Relaxed structures from a DFT study of SiH3SiH2SiH2 adsorbed on Si-terminated tetragonal WSi2(112) precovered with 4.0 N(CH3)2 per nm²

They can include metastable forms and reference structures, such as a clean host or a free molecule. Learned potentials proposed many of the starting structures, and made any amorphous part.

A slab (C10H37N5Si63W24), relaxed in rev-vdW-DF2 with the first 48 atoms held:
139
Lattice="12.8777 0 0 -3.2607 9.6582 0 0 0 30" pbc="T T F"
Si 3.079 3.092 6
Si 9.518 3.092 6
Si -0.154 6.311 6
Si 6.285 6.311 6
Si 3.051 9.531 6
Si 9.49 9.531 6
Si 5.51 2.3 6.67
Si 11.949 2.3 6.67
Si 2.276 5.519 6.67
Si 8.715 5.519 6.67
Si -0.957 8.739 6.67
Si 5.482 8.739 6.67
W 1.479 1.485 7.321
W 7.918 1.485 7.321
W 4.685 4.705 7.321
W 11.124 4.705 7.321
W 1.451 7.924 7.321
W 7.89 7.924 7.321
Si 3.887 0.671 7.973
Si 10.326 0.671 7.973
Si 0.654 3.89 7.973
Si 7.093 3.89 7.973
Si 3.86 7.109 7.973
Si 10.299 7.109 7.973
Si 3.085 3.098 8.643
Si 9.524 3.098 8.643
Si -0.148 6.317 8.643
Si 6.29 6.317 8.643
Si 3.057 9.537 8.643
Si 9.496 9.537 8.643
W 5.493 2.283 9.294
W 11.932 2.283 9.294
W 2.26 5.503 9.294
W 8.699 5.503 9.294
W -0.973 8.722 9.294
W 5.465 8.722 9.294
Si 1.462 1.468 9.946
Si 7.901 1.468 9.946
Si 4.668 4.688 9.946
Si 11.107 4.688 9.946
Si 1.435 7.907 9.946
Si 7.874 7.907 9.946
Si 3.893 0.676 10.616
Si 10.332 0.676 10.616
Si 0.66 3.896 10.616
Si 7.099 3.896 10.616
Si 3.866 7.115 10.616
Si 10.304 7.115 10.616
W 3.082 3.095 11.248
W 9.519 3.097 11.264
W -0.142 6.317 11.26
W 6.293 6.321 11.265
W 3.054 9.536 11.253
W 9.495 9.534 11.256
Si 5.514 2.303 11.887
Si 11.951 2.3 11.886
Si 2.284 5.511 11.887
Si 8.708 5.522 11.894
Si -0.967 8.748 11.894
Si 5.474 8.752 11.889
Si 1.448 7.906 12.735
Si 1.454 1.442 12.793
Si 7.889 1.445 12.818
Si 4.651 4.677 12.791
Si 11.105 4.675 12.774
Si 7.884 7.901 12.765
W 3.919 0.701 13.148
W 10.36 0.703 13.147
W 0.673 3.9 13.146
W 3.878 7.129 13.14
W 10.323 7.122 13.136
W 7.099 3.906 13.159
Si 3.033 3.032 13.853
Si 9.49 3.04 13.865
Si -0.16 6.245 13.853
Si 6.269 6.252 13.874
Si 9.478 9.448 13.876
Si 3.02 9.454 13.872
Si 5.598 2.314 14.532
Si 12.098 2.267 14.528
Si 2.446 5.438 14.488
Si 8.956 5.427 14.525
Si -0.652 8.605 14.498
Si 5.722 8.659 14.479
H 8.671 1.209 16.167
H 8.202 7.525 16.194
N -0.726 8.547 16.246
N 5.559 8.762 16.221
N 5.558 2.275 16.266
N 12.056 2.255 16.267
N 8.939 5.544 16.27
H 4.265 0.615 16.407
H 1.834 0.874 16.366
H 6.9 3.881 16.441
H 0.276 4.037 16.405
H 10.954 0.466 16.481
H 0.13 6.66 16.632
H 5.486 6.696 16.604
H 7.193 0.366 16.697
C 8.298 0.353 16.749
H 9.66 3.608 16.676
Si 2.953 4.847 16.728
H 4.44 4.954 16.791
H -1.65 6.68 16.764
H 2.668 3.39 16.936
C 8.479 6.755 16.929
C -0.731 7.271 16.947
H 3.948 7.557 16.901
C -1.503 9.579 16.913
C 5.055 7.634 16.974
H -2.575 9.308 16.968
C 4.789 1.33 17.054
C 11.382 1.272 17.092
C 6.394 3.139 17.075
C -0.156 3.267 17.062
C 9.388 4.534 17.204
H 7.156 2.552 17.621
H 7.594 6.541 17.558
H 9.261 7.177 17.59
H 5.449 0.754 17.733
H 10.569 1.741 17.677
H 4.047 1.856 17.683
H 0.653 2.826 17.674
H 8.597 0.478 17.806
H 12.085 0.828 17.821
H 5.791 3.677 17.83
H -0.864 3.756 17.755
H 10.278 4.885 17.761
H 2.128 0.08 17.943
H 8.609 4.302 17.955
H -0.633 7.446 18.032
H 5.318 7.739 18.044
H 2.116 7.367 18.627
Si 2.208 5.874 18.715
H 0.859 5.363 19.125
H 5.123 5.822 19.974
Si 3.782 5.274 20.348
H 3.899 3.783 20.397
H 3.444 5.761 21.72

A slab (C10H37N5Si63W24), relaxed in rev-vdW-DF2 with the first 48 atoms held:
139
Lattice="12.8777 0 0 -3.2607 9.6582 0 0 0 30" pbc="T T F"
Si 3.079 3.092 6
Si 9.518 3.092 6
Si -0.154 6.311 6
Si 6.285 6.311 6
Si 3.051 9.531 6
Si 9.49 9.531 6
Si 5.51 2.3 6.67
Si 11.949 2.3 6.67
Si 2.276 5.519 6.67
Si 8.715 5.519 6.67
Si -0.957 8.739 6.67
Si 5.482 8.739 6.67
W 1.479 1.485 7.321
W 7.918 1.485 7.321
W 4.685 4.705 7.321
W 11.124 4.705 7.321
W 1.451 7.924 7.321
W 7.89 7.924 7.321
Si 3.887 0.671 7.973
Si 10.326 0.671 7.973
Si 0.654 3.89 7.973
Si 7.093 3.89 7.973
Si 3.86 7.109 7.973
Si 10.299 7.109 7.973
Si 3.085 3.098 8.643
Si 9.524 3.098 8.643
Si -0.148 6.317 8.643
Si 6.29 6.317 8.643
Si 3.057 9.537 8.643
Si 9.496 9.537 8.643
W 5.493 2.283 9.294
W 11.932 2.283 9.294
W 2.26 5.503 9.294
W 8.699 5.503 9.294
W -0.973 8.722 9.294
W 5.465 8.722 9.294
Si 1.462 1.468 9.946
Si 7.901 1.468 9.946
Si 4.668 4.688 9.946
Si 11.107 4.688 9.946
Si 1.435 7.907 9.946
Si 7.874 7.907 9.946
Si 3.893 0.676 10.616
Si 10.332 0.676 10.616
Si 0.66 3.896 10.616
Si 7.099 3.896 10.616
Si 3.866 7.115 10.616
Si 10.304 7.115 10.616
W 3.082 3.097 11.248
W 9.523 3.098 11.256
W -0.151 6.314 11.256
W 6.29 6.317 11.264
W 3.057 9.542 11.272
W 9.498 9.535 11.253
Si 5.512 2.307 11.89
Si 11.938 2.312 11.897
Si 2.281 5.52 11.887
Si 8.717 5.519 11.884
Si -0.96 8.737 11.876
Si 5.469 8.746 11.894
Si 1.471 1.458 12.745
Si 7.901 1.464 12.791
Si 4.66 4.671 12.793
Si 11.101 4.664 12.801
Si 1.422 7.897 12.795
Si 7.867 7.894 12.757
W 3.895 0.694 13.131
W 10.35 0.683 13.131
W 0.69 3.917 13.158
W 7.127 3.921 13.151
W 3.867 7.122 13.155
W 10.314 7.128 13.151
Si 9.47 9.459 13.846
Si 3.054 3.038 13.853
Si 9.502 3.009 13.874
Si -0.189 6.259 13.852
Si 6.246 6.256 13.873
Si 3.014 9.484 13.893
Si -0.605 2.144 14.508
Si 5.525 2.353 14.484
Si 8.837 5.522 14.516
Si 2.353 5.565 14.534
Si 5.745 8.626 14.51
Si -0.796 8.678 14.485
H 8.225 1.085 16.132
H 2.28 1.171 16.249
N -0.818 8.726 16.235
N -0.703 2.094 16.257
H -1.363 4.098 16.331
N 8.806 5.495 16.253
N 2.317 5.559 16.269
N 5.699 8.768 16.251
H 7.713 3.71 16.413
H 3.687 7.145 16.378
H 9.98 7.232 16.426
H 12.727 0.072 16.547
H 1.039 3.896 16.471
H -0.525 6.668 16.571
Si 4.983 3.028 16.696
H 5.238 4.506 16.679
H 6.482 6.866 16.69
C 8.328 0.265 16.861
C 2.65 0.352 16.881
H 3.515 2.887 16.935
C 11.43 3.162 16.904
H 11.032 0.441 16.977
C 12.065 0.836 16.983
H 10.354 2.907 16.976
C 3.133 6.47 17.046
H 3.724 0.528 17.09
C 8.128 4.501 17.056
C 1.511 4.673 17.087
C 9.511 6.469 17.063
C -0.366 7.633 17.072
H 7.316 0.014 17.246
C 6.16 7.782 17.206
H 0.711 7.73 17.302
H 7.303 4.948 17.642
H 0.724 5.231 17.628
H 8.925 0.641 17.713
H 3.855 5.91 17.667
H 10.293 5.975 17.671
H 2.515 7.082 17.732
H 2.11 0.39 17.846
H 8.825 4.037 17.777
H 2.138 4.174 17.847
H 8.822 6.974 17.765
H 7.02 8.171 17.786
H -1.069 3.338 17.928
H 5.372 7.517 17.934
H 12.378 0.987 18.033
H -0.915 7.624 18.032
Si 5.861 2.282 18.751
H 7.355 2.287 18.84
H 5.397 0.894 19.075
H 5.481 5.167 20.009
H 3.518 3.788 20.294
Si 5.013 3.785 20.343
H 5.436 3.476 21.744

A slab (C10H37N5Si63W24), relaxed in rev-vdW-DF2 with the first 48 atoms held:
139
Lattice="12.8777 0 0 -3.2607 9.6582 0 0 0 30" pbc="T T F"
Si 3.079 3.092 6
Si 9.518 3.092 6
Si -0.154 6.311 6
Si 6.285 6.311 6
Si 3.051 9.531 6
Si 9.49 9.531 6
Si 5.51 2.3 6.67
Si 11.949 2.3 6.67
Si 2.276 5.519 6.67
Si 8.715 5.519 6.67
Si -0.957 8.739 6.67
Si 5.482 8.739 6.67
W 1.479 1.485 7.321
W 7.918 1.485 7.321
W 4.685 4.705 7.321
W 11.124 4.705 7.321
W 1.451 7.924 7.321
W 7.89 7.924 7.321
Si 3.887 0.671 7.973
Si 10.326 0.671 7.973
Si 0.654 3.89 7.973
Si 7.093 3.89 7.973
Si 3.86 7.109 7.973
Si 10.299 7.109 7.973
Si 3.085 3.098 8.643
Si 9.524 3.098 8.643
Si -0.148 6.317 8.643
Si 6.29 6.317 8.643
Si 3.057 9.537 8.643
Si 9.496 9.537 8.643
W 5.493 2.283 9.294
W 11.932 2.283 9.294
W 2.26 5.503 9.294
W 8.699 5.503 9.294
W -0.973 8.722 9.294
W 5.465 8.722 9.294
Si 1.462 1.468 9.946
Si 7.901 1.468 9.946
Si 4.668 4.688 9.946
Si 11.107 4.688 9.946
Si 1.435 7.907 9.946
Si 7.874 7.907 9.946
Si 3.893 0.676 10.616
Si 10.332 0.676 10.616
Si 0.66 3.896 10.616
Si 7.099 3.896 10.616
Si 3.866 7.115 10.616
Si 10.304 7.115 10.616
W 3.08 3.097 11.246
W 9.52 3.099 11.261
W -0.146 6.316 11.264
W 6.29 6.32 11.267
W 3.054 9.537 11.253
W 9.497 9.534 11.259
Si 5.516 2.303 11.884
Si 11.94 2.303 11.885
Si 2.278 5.517 11.889
Si 8.709 5.523 11.891
Si -0.946 8.727 11.887
Si 5.473 8.751 11.885
Si 1.456 1.463 12.745
Si 7.882 1.45 12.82
Si 4.645 4.686 12.799
Si 11.103 4.678 12.778
Si 1.42 7.906 12.781
Si 7.883 7.901 12.772
W 3.911 0.709 13.147
W 0.668 3.893 13.143
W 3.872 7.136 13.14
W 10.325 7.125 13.146
W 10.359 0.697 13.15
W 7.095 3.908 13.15
Si 9.481 3.047 13.858
Si 3.015 3.061 13.851
Si -0.195 6.253 13.884
Si 6.265 6.269 13.873
Si 3.001 9.476 13.866
Si 9.475 9.484 13.857
Si 12.094 2.269 14.533
Si 5.509 2.407 14.529
Si 2.337 5.531 14.488
Si 8.878 5.462 14.523
Si 5.643 8.718 14.484
Si -0.961 8.911 14.489
H 8.778 1.271 16.209
N -0.846 8.681 16.22
H 1.267 8.653 16.151
N 5.439 8.817 16.224
N 12.054 2.171 16.269
N 5.468 2.46 16.264
H 7.055 3.835 16.348
N 8.828 5.486 16.274
H 11.075 0.301 16.395
H 7.712 7.282 16.362
H 3.805 1.19 16.536
H 10.011 3.759 16.523
H 0.084 4.048 16.519
H 5.127 6.766 16.541
H 9.974 8.401 16.551
H 7.203 0.581 16.688
Si 2.793 4.848 16.719
H 0.513 7.124 16.685
C 0.436 8.233 16.737
C 8.301 0.449 16.765
H 2.528 3.377 16.757
H 4.27 4.977 16.911
H -1.894 6.985 16.946
C 4.803 7.733 16.942
H 3.693 7.779 16.865
C 11.536 1.058 17.044
C 6.419 3.247 17.024
C 8.064 6.47 17.017
C -1.939 8.093 16.971
C 4.614 1.654 17.115
C -0.223 3.178 17.12
C 9.538 4.553 17.122
H 7.179 6.009 17.498
H 12.346 0.585 17.63
H 5.196 0.86 17.623
H 7.062 2.599 17.649
H 0.661 2.776 17.649
H 5.891 3.939 17.708
H 10.335 5.064 17.697
H 8.585 0.523 17.83
H 10.772 1.41 17.764
H 8.675 6.923 17.82
H 0.556 8.53 17.794
H 4.159 2.282 17.902
H -0.941 3.52 17.887
H 8.86 4.076 17.856
H 5.068 7.772 18.015
H -1.893 8.418 18.027
H 0.431 5.625 18.826
Si 1.928 5.633 18.766
H 2.381 7.026 19.083
H 2.276 2.769 20.088
H 4.25 4.139 20.352
Si 2.754 4.154 20.391
H 2.327 4.502 21.781

A slab (C10H37N5Si63W24), relaxed in rev-vdW-DF2 with the first 48 atoms held:
139
Lattice="12.8777 0 0 -3.2607 9.6582 0 0 0 30" pbc="T T F"
Si 3.079 3.092 6
Si 9.518 3.092 6
Si -0.154 6.311 6
Si 6.285 6.311 6
Si 3.051 9.531 6
Si 9.49 9.531 6
Si 5.51 2.3 6.67
Si 11.949 2.3 6.67
Si 2.276 5.519 6.67
Si 8.715 5.519 6.67
Si -0.957 8.739 6.67
Si 5.482 8.739 6.67
W 1.479 1.485 7.321
W 7.918 1.485 7.321
W 4.685 4.705 7.321
W 11.124 4.705 7.321
W 1.451 7.924 7.321
W 7.89 7.924 7.321
Si 3.887 0.671 7.973
Si 10.326 0.671 7.973
Si 0.654 3.89 7.973
Si 7.093 3.89 7.973
Si 3.86 7.109 7.973
Si 10.299 7.109 7.973
Si 3.085 3.098 8.643
Si 9.524 3.098 8.643
Si -0.148 6.317 8.643
Si 6.29 6.317 8.643
Si 3.057 9.537 8.643
Si 9.496 9.537 8.643
W 5.493 2.283 9.294
W 11.932 2.283 9.294
W 2.26 5.503 9.294
W 8.699 5.503 9.294
W -0.973 8.722 9.294
W 5.465 8.722 9.294
Si 1.462 1.468 9.946
Si 7.901 1.468 9.946
Si 4.668 4.688 9.946
Si 11.107 4.688 9.946
Si 1.435 7.907 9.946
Si 7.874 7.907 9.946
Si 3.893 0.676 10.616
Si 10.332 0.676 10.616
Si 0.66 3.896 10.616
Si 7.099 3.896 10.616
Si 3.866 7.115 10.616
Si 10.304 7.115 10.616
W 3.082 3.095 11.251
W 9.519 3.097 11.262
W -0.142 6.317 11.26
W 6.292 6.321 11.265
W 3.054 9.536 11.253
W 9.495 9.534 11.255
Si 5.514 2.303 11.887
Si 11.952 2.301 11.884
Si 2.284 5.511 11.889
Si 8.708 5.522 11.894
Si -0.967 8.748 11.895
Si 5.473 8.752 11.887
Si 1.448 7.907 12.734
Si 1.454 1.442 12.795
Si 7.888 1.445 12.818
Si 4.651 4.678 12.792
Si 11.104 4.675 12.775
Si 7.883 7.901 12.764
W 3.919 0.701 13.149
W 10.36 0.704 13.143
W 0.671 3.9 13.146
W 3.877 7.129 13.142
W 10.323 7.122 13.136
W 7.099 3.906 13.159
Si 3.033 3.034 13.857
Si 9.489 3.04 13.863
Si -0.159 6.244 13.852
Si 6.269 6.254 13.875
Si 9.477 9.447 13.875
Si 3.02 9.455 13.873
Si 5.593 2.32 14.53
Si 12.096 2.261 14.52
Si 2.439 5.443 14.5
Si 8.953 5.427 14.525
Si -0.647 8.601 14.499
Si 5.721 8.666 14.474
H 8.674 1.234 16.148
H 8.189 7.516 16.204
N -0.739 8.53 16.246
N 5.57 8.787 16.216
N 12.058 2.248 16.257
N 5.547 2.283 16.264
N 8.934 5.538 16.271
H 4.263 0.615 16.399
H 1.849 0.867 16.371
H 6.89 3.887 16.443
H 0.277 4.031 16.379
H 10.959 0.459 16.487
H 5.499 6.724 16.612
H 7.198 0.388 16.684
C 8.303 0.38 16.735
H 9.665 3.605 16.671
H 0.068 6.622 16.651
H -1.715 6.67 16.686
Si 2.944 4.92 16.764
H 4.435 4.97 16.773
C 8.465 6.743 16.936
C -0.8 7.244 16.927
H 3.966 7.591 16.915
H -2.587 9.314 16.945
C -1.51 9.569 16.91
C 4.773 1.338 17.048
C -0.162 3.271 17.043
C 5.074 7.665 16.981
C 11.387 1.271 17.091
C 6.378 3.147 17.076
H 2.615 3.489 17.057
C 9.385 4.526 17.203
H 7.136 2.56 17.628
H 7.577 6.52 17.557
H 9.24 7.163 17.605
H 5.428 0.771 17.739
H 10.575 1.743 17.674
H 4.019 1.864 17.663
H 0.64 2.835 17.668
H -0.879 3.765 17.721
H 8.602 0.512 17.791
H 12.093 0.835 17.823
H 5.77 3.689 17.825
H 10.269 4.88 17.767
H 2.106 0.056 17.947
H 8.604 4.285 17.948
H -0.759 7.404 18.017
H 5.342 7.778 18.047
H 1.892 7.573 18.344
Si 2.325 6.178 18.679
H -0.661 5.291 19.544
H 3.562 6.311 19.522
Si 0.724 5.213 20.102
H 1.039 3.773 20.353
H 0.72 5.925 21.418

A slab (C10H37N5Si63W24), relaxed in rev-vdW-DF2 with the first 48 atoms held:
139
Lattice="12.8777 0 0 -3.2607 9.6582 0 0 0 30" pbc="T T F"
Si 3.079 3.092 6
Si 9.518 3.092 6
Si -0.154 6.311 6
Si 6.285 6.311 6
Si 3.051 9.531 6
Si 9.49 9.531 6
Si 5.51 2.3 6.67
Si 11.949 2.3 6.67
Si 2.276 5.519 6.67
Si 8.715 5.519 6.67
Si -0.957 8.739 6.67
Si 5.482 8.739 6.67
W 1.479 1.485 7.321
W 7.918 1.485 7.321
W 4.685 4.705 7.321
W 11.124 4.705 7.321
W 1.451 7.924 7.321
W 7.89 7.924 7.321
Si 3.887 0.671 7.973
Si 10.326 0.671 7.973
Si 0.654 3.89 7.973
Si 7.093 3.89 7.973
Si 3.86 7.109 7.973
Si 10.299 7.109 7.973
Si 3.085 3.098 8.643
Si 9.524 3.098 8.643
Si -0.148 6.317 8.643
Si 6.29 6.317 8.643
Si 3.057 9.537 8.643
Si 9.496 9.537 8.643
W 5.493 2.283 9.294
W 11.932 2.283 9.294
W 2.26 5.503 9.294
W 8.699 5.503 9.294
W -0.973 8.722 9.294
W 5.465 8.722 9.294
Si 1.462 1.468 9.946
Si 7.901 1.468 9.946
Si 4.668 4.688 9.946
Si 11.107 4.688 9.946
Si 1.435 7.907 9.946
Si 7.874 7.907 9.946
Si 3.893 0.676 10.616
Si 10.332 0.676 10.616
Si 0.66 3.896 10.616
Si 7.099 3.896 10.616
Si 3.866 7.115 10.616
Si 10.304 7.115 10.616
W 3.08 3.097 11.246
W 9.52 3.099 11.261
W -0.146 6.316 11.264
W 6.29 6.32 11.268
W 3.054 9.537 11.253
W 9.497 9.534 11.259
Si 5.515 2.303 11.884
Si 11.941 2.304 11.884
Si 2.279 5.516 11.889
Si 8.709 5.522 11.891
Si -0.947 8.727 11.888
Si 5.473 8.752 11.885
Si 1.456 1.463 12.744
Si 7.882 1.449 12.82
Si 4.645 4.686 12.8
Si 11.104 4.678 12.778
Si 1.421 7.906 12.779
Si 7.882 7.901 12.772
W 3.911 0.708 13.148
W 10.36 0.698 13.15
W 0.669 3.893 13.142
W 3.873 7.136 13.14
W 10.324 7.125 13.146
W 7.095 3.907 13.15
Si 9.482 3.048 13.858
Si 3.015 3.061 13.851
Si -0.195 6.254 13.885
Si 6.264 6.269 13.874
Si 3 9.475 13.867
Si 9.474 9.485 13.857
Si 12.093 2.273 14.533
Si 5.511 2.404 14.528
Si 2.328 5.538 14.486
Si 8.875 5.463 14.524
Si 5.645 8.72 14.483
Si -0.967 8.914 14.491
H 8.791 1.282 16.199
H 1.246 8.607 16.168
N -0.868 8.68 16.223
N 5.448 8.828 16.222
N 12.062 2.183 16.269
N 5.469 2.447 16.264
N 8.826 5.481 16.275
H 11.074 0.32 16.41
H 7.048 3.829 16.358
H 7.697 7.268 16.371
H 3.815 1.164 16.519
H 10.028 3.767 16.517
H 0.119 4.05 16.503
H 9.945 8.431 16.537
H 5.135 6.78 16.556
H 7.215 0.597 16.679
Si 2.818 4.858 16.71
H 0.454 7.1 16.712
C 8.313 0.463 16.757
H 2.553 3.388 16.771
C 0.402 8.211 16.752
H 4.299 4.986 16.861
H -1.947 7.003 16.945
H 3.7 7.797 16.864
C 4.809 7.75 16.947
C 6.412 3.237 17.03
C 8.056 6.457 17.022
C -1.976 8.111 16.966
C 11.537 1.081 17.053
C 4.619 1.628 17.105
C -0.2 3.19 17.111
C 9.542 4.549 17.12
H 7.174 5.989 17.503
H 12.345 0.609 17.644
H 5.204 0.833 17.608
H 0.679 2.78 17.642
H 7.055 2.592 17.658
H 5.877 3.925 17.712
H 10.33 5.065 17.705
H 8.596 0.542 17.822
H 10.775 1.442 17.769
H 8.865 4.058 17.846
H 8.664 6.912 17.827
H 0.521 8.515 17.807
H 4.156 2.246 17.896
H -0.912 3.549 17.876
H 5.069 7.8 18.021
H -1.935 8.44 18.021
Si 1.998 5.664 18.767
H 0.506 5.578 18.885
H 2.387 7.086 19.03
H 2.564 2.866 20.163
H 4.463 4.356 20.29
Si 2.973 4.286 20.399
H 2.587 4.657 21.796

A slab (C10H30N5Si60W24), relaxed in rev-vdW-DF2 with the first 48 atoms held:
129
Lattice="12.8777 0 0 -3.2607 9.6582 0 0 0 30" pbc="T T F"
Si 3.079 3.092 6
Si 9.518 3.092 6
Si -0.154 6.311 6
Si 6.285 6.311 6
Si 3.051 9.531 6
Si 9.49 9.531 6
Si 5.51 2.3 6.67
Si 11.949 2.3 6.67
Si 2.276 5.519 6.67
Si 8.715 5.519 6.67
Si -0.957 8.739 6.67
Si 5.482 8.739 6.67
W 1.479 1.485 7.321
W 7.918 1.485 7.321
W 4.685 4.705 7.321
W 11.124 4.705 7.321
W 1.451 7.924 7.321
W 7.89 7.924 7.321
Si 3.887 0.671 7.973
Si 10.326 0.671 7.973
Si 0.654 3.89 7.973
Si 7.093 3.89 7.973
Si 3.86 7.109 7.973
Si 10.299 7.109 7.973
Si 3.085 3.098 8.643
Si 9.524 3.098 8.643
Si -0.148 6.317 8.643
Si 6.29 6.317 8.643
Si 3.057 9.537 8.643
Si 9.496 9.537 8.643
W 5.493 2.283 9.294
W 11.932 2.283 9.294
W 2.26 5.503 9.294
W 8.699 5.503 9.294
W -0.973 8.722 9.294
W 5.465 8.722 9.294
Si 1.462 1.468 9.946
Si 7.901 1.468 9.946
Si 4.668 4.688 9.946
Si 11.107 4.688 9.946
Si 1.435 7.907 9.946
Si 7.874 7.907 9.946
Si 3.893 0.676 10.616
Si 10.332 0.676 10.616
Si 0.66 3.896 10.616
Si 7.099 3.896 10.616
Si 3.866 7.115 10.616
Si 10.304 7.115 10.616
W 3.081 3.096 11.257
W 9.525 3.092 11.262
W -0.145 6.314 11.251
W 6.282 6.323 11.266
W 3.056 9.531 11.261
W 9.492 9.536 11.26
Si 5.51 2.307 11.882
Si 11.95 2.294 11.883
Si 2.28 5.52 11.871
Si 8.712 5.524 11.887
Si -0.968 8.748 11.89
Si 5.474 8.747 11.895
Si 1.438 7.906 12.745
Si 1.454 1.446 12.803
Si 7.9 1.448 12.799
Si 4.673 4.669 12.775
Si 11.101 4.668 12.764
Si 7.883 7.9 12.772
W 3.914 0.695 13.143
W 7.114 3.909 13.143
W 10.321 7.118 13.134
W 10.356 0.695 13.17
W 0.679 3.914 13.164
W 3.877 7.136 13.169
Si -0.189 6.254 13.834
Si 3.068 3.009 13.868
Si 9.493 3.036 13.864
Si 6.298 6.258 13.865
Si 9.486 9.441 13.881
Si 3.029 9.486 13.874
Si 2.423 5.449 14.332
Si 5.683 2.273 14.502
Si 12.096 2.265 14.516
Si 8.984 5.405 14.517
Si -0.644 8.588 14.504
Si 5.714 8.643 14.528
N 5.514 2.394 16.229
H 8.535 7.523 16.247
H 8.628 1.097 16.295
N -0.718 2.274 16.255
H 0.572 3.934 16.321
H 6.461 4.272 16.318
N 8.938 5.453 16.261
N -0.65 8.518 16.257
N 5.459 8.646 16.263
H 1.713 0.759 16.391
H 4.449 0.583 16.463
H 10.962 0.559 16.505
H 5.277 6.558 16.502
H 9.228 3.393 16.579
H 0.39 6.71 16.578
C 8.278 0.233 16.879
H 7.172 0.287 16.923
C 5.778 3.648 16.911
H -1.365 6.593 16.899
C 4.647 1.522 16.998
C 0.06 3.244 17.006
C 8.622 6.689 16.959
C -0.48 7.26 16.97
H 3.818 7.476 16.962
C 4.929 7.491 16.967
C -1.484 9.477 16.961
C 11.446 1.342 17.107
H 4.838 4.217 17.078
C 9.177 4.334 17.148
H -2.517 9.101 17.101
H 3.673 2.013 17.202
H 7.662 6.6 17.503
H 0.822 2.741 17.634
H 10.671 1.857 17.704
H -0.587 3.838 17.682
H 10.133 4.454 17.695
H 9.404 6.945 17.699
H 12.139 0.857 17.82
H 8.667 0.317 17.911
H 6.232 3.458 17.901
H 8.373 4.239 17.901
H 2.198 0.043 17.959
H 5.111 1.282 17.974
H -0.289 7.466 18.038
H 5.267 7.503 18.02
